First-principles data

Li2MgMn3O8 [R-3m]
functional: r²SCAN+U
net moment per magnetic atom with spins free to turn: 0.00 μB